DFT results

[r²SCAN] BaHSeI [Cmc21] (remark: doubtful): mean electron effective mass = 0.71 m_e